PBEsol gives Ag$_{2}$CdGeSeTe$_{3}$ (Cm, no. 8) a B$_{0}$ of 48 GPa.

r2SCAN gives a (010)-oriented film of manganese chromium tantalum oxide (MnCr$_{2}$TaO$_{8}$) (~10 Å thick, indexed on the ordered crystal's axes) (remark: not the ground state) a magnetization M of 0.7 μB per atom.

PBEsol predicts that the (110) surface plane of intermetallic Rh$_{3}$Ni$_{7}$ (C2/m, no. 12) (d$_{slab}$ = 13.8 Å) has a surface energy per unit area of 2.7 J/m^2.

PBEsol+D3(BJ) gives full-Heusler Ba$_{2}$AuSb a calculated largest energy gap near the Fermi level of 0.590 eV and a calculated HOMO-LUMO energy gap ΔE$_{HL}$ of 0.590 eV.

LDA gives BaIn$_{2}$Po$_{4}$ (I422, no. 97) an ω$_{max}$(Γ) of the simulation cell of 166.4 1/cm.

r2SCAN gives the (10$\bar{1}$0) surface plane of rubidium vanadium bromide (RbVBr$_{3}$) (P6$_{3}$/mmc, no. 194) (d$_{slab}$ = 19.0 Å) a calculated band-gap energy of 1.6 eV.

LDA gives ordered In$_{0.375}$Ga$_{0.625}$P$_{0.75}$As$_{0.25}$ (R3m, no. 160) a calculated largest energy gap near the Fermi level of 0.230 eV and a calculated HOMO-LUMO energy gap ΔE$_{HL}$ of 0.230 eV.

r2SCAN+SOC predicts that the (010) surface plane of intermetallic Mg$_{2}$Pt$_{3}$Pd$_{8}$ (P$\bar{1}$, no. 2) (d$_{slab}$ = 17.7 Å) (remark: doubtful: it includes the strain energy of another functional's geometry) has a surface energy per unit area of 1.7 J/m^2.

optB86b-vdW gives pyrite-type SiN$_{2}$ a calculated largest energy gap near the Fermi level of 5.362 eV and a calculated HOMO-LUMO energy gap ΔE$_{HL}$ of 5.362 eV.

HSE06 predicts that a substitutional antimony impurity at the germanium site in titanium germanide (Ti$_{5}$Ge$_{3}$) (P$\bar{3}$1m, no. 162) (substituted fraction x = 1/18) has an energy of substitution of 0.7 eV.

HSE06 predicts that a neutral Cu-on-Pt antisite (next to 8 Al, 1 Cu and 2 Pt) in Pt4Cu2Al9 (P-1) (30-atom cell, from the pure elements) (remark: doubtful: it includes the strain energy of another functional's geometry) has a defect formation enthalpy ΔH$_{f}$ of 2.4 eV.

BLYP predicts that a substitutional manganese impurity at the cobalt site (site 3 of 3) in intermetallic Co$_{5}$CuAl$_{6}$ (Cmmm, no. 65) (10% Mn substitution) (remark: doubtful) has a net spin magnetic moment per cell of 0.047 μ_B.

SevenNet-0 (machine-learned potential) predicts that O substituting for S (site 1 of 3) in Ti3InS6 (P-3m1) (1 in 24) (remark: doubtful: it includes the strain energy of another functional's geometry) has an energy of substitution of -2.3 eV.

HSEsol predicts that the (11$\bar{2}$0) surface plane of intermetallic Ru$_{2}$Co$_{3}$Ni (P3m1, no. 156) (d$_{slab}$ = 5.2 Å) (remark: doubtful) has a work function of 4.5 eV.

r2SCAN+D3(BJ) gives Zr$_{2}$N$_{2}$AtI (C2/c, no. 15) a calculated band-gap energy of 1.4 eV.

PBEsol predicts that a substitutional calcium impurity at the magnesium site in magnesium palladium fluoride (MgPdF$_{6}$) (R$\bar{3}$, no. 148) (substituted fraction x = 1/4) has a calculated largest energy gap near the Fermi level of 1.833 eV and a calculated HOMO-LUMO energy gap ΔE$_{HL}$ of 1.833 eV.

PBEsol gives a 2D sheet of copper chromium selenide (Cu$_{2}$CrSe$_{4}$) a calculated HOMO-LUMO energy gap ΔE$_{HL}$ of 0.156 eV.

HSE06 gives cesium lead tin telluride (Cs$_{2}$PbSn$_{2}$Te$_{4}$) (C2/m, no. 12) a length of lattice vector a of 19.00 Å, a unit-cell edge length b of 4.492 Å, a unit-cell parameter c of 9.695 Å, a theoretical density of 5.508 g/cm3, an average nearest-neighbor distance of 3.132 Å and a lattice parameter β (conventional cell) of 117.2 deg.

PBEsol+SOC predicts that a substitutional rhodium impurity at the silicon site in beta-Y$_{2}$Si$_{2}$O$_{7}$ (C2/m, no. 12) (substituted fraction x = 1/6) has a net spin magnetic moment per cell of 0.995 μ_B, a maximum local spin moment of 0.539 μ_B and a maximum absolute m$_{orb}$ over all atomic sites of 0.115 μ_B.

r2SCAN gives a (110)-oriented film of intermetallic GaSnBi (thickness ≈ 12 Å, In substituted for the outermost Ga) a calculated band-gap energy of 0.0 eV.

rVV10 gives Mo2Pt4Ni3 (C2/m) (remark: doubtful: it includes the strain energy of another functional's geometry) a formation energy per atom of -0.2 eV per atom.

r2SCAN gives a neutral B interstitial in MgPd7Sb2As2 (C2/m) (48-atom cell) a maximum displacement of a host atom from its unrelaxed position of 0.229 Å.

rSCAN predicts that a neutral carbon-site vacancy (site 3 of 6) in PbSi$_{2}$C$_{3}$ (P3m1, no. 156) (36-atom cell, μ$_{i}$ = μ$_{i}$(pure element)) (remark: doubtful: it includes the strain energy of another functional's geometry) has a defect formation enthalpy ΔH$_{f}$ of -1.3 eV.

PBEsol gives a neutral native copper interstitial in calcium copper germanide (CaCu$_{2}$Ge) (P6$_{3}$/mmc, no. 194) (32-atom cell, μ$_{i}$ = μ$_{i}$(pure element)) a defect formation enthalpy ΔH$_{f}$ of 0.3 eV.

optB86b-vdW gives a neutral Ca vacancy in CaMgTi2O6 (R3) (40-atom cell, from the pure elements) (remark: doubtful: it includes the strain energy of another functional's geometry) a defect formation enthalpy ΔH$_{f}$ of 9.9 eV.

DD-r2SCANH predicts that a substitutional selenium impurity at the oxygen site in O1-NiO$_{2}$ (P$\bar{3}$m1, no. 164) (substituted fraction x = 1/18) has a calculated largest energy gap near the Fermi level of 1.305 eV and a calculated HOMO-LUMO energy gap ΔE$_{HL}$ of 1.305 eV.

PBEsol predicts that the (010) surface plane of intermetallic CrRh$_{5}$ (Cmmm, no. 65) (d$_{slab}$ = 5.6 Å) has a work function of 4.9 eV.

r2SCAN gives a substitutional tellurium impurity at the antimony site in Ag$_{2}$GeSbS$_{4}$ (Pmn2$_{1}$, no. 31) (substituted fraction x = 1/4) (remark: doubtful: the k-mesh, or the interpolation on it, may be too coarse) a length of lattice vector a of 9.848 Å, a unit-cell edge length b of 6.140 Å, a unit-cell parameter c of 5.950 Å, an average distance from the impurity site to the 4 nearest atoms of 2.599 Å and a per-atom volume change ΔV/V$_{0}$ of -0.372 %.

HSE06 gives the (001) surface of Ta3WRu2 (Imma) (13.4 Å film) a mean density of states in a window of roughly ±0.2 eV centred on E$_{F}$ of 0.386 states/eV per atom.

LDA predicts that the (101) surface plane of intermetallic Pu$_{2}$Pd$_{2}$In (P4/mbm, no. 127) (d$_{slab}$ = 6.9 Å) (remark: not the ground state) has a mean density of states in a window of roughly ±0.2 eV centred on E$_{F}$ of 3.921 states/eV per atom, an electron spin polarization in an energy window around E$_{F}$ of 86.89 % and a maximum local spin moment of 5.051 μ_B.

PBEsol predicts that intermetallic Li$_{3}$ZnAg$_{3}$ (Amm2, no. 38) (remark: doubtful: it relaxed to a cell whose proportions differ from the given one's by over 8%) has a R(589 nm) of 88.78 %, a refractive index n (λ = 589 nm) of 0.562, an extinction coefficient k at 589 nm of 4.196, a refractive index n (λ = 193 nm) of 0.777 and an extinction coefficient k at 193 nm of 1.361.

r2SCAN+rVV10 predicts that a 2D sheet of tin bismuth selenide (SnBiSe) (P3m1, no. 156) (2 monolayers) has an average nearest-neighbor distance of 2.864 Å, a thickness between the outermost atoms of 21.49 Å and an average spacing between adjacent layers of 11.87 Å.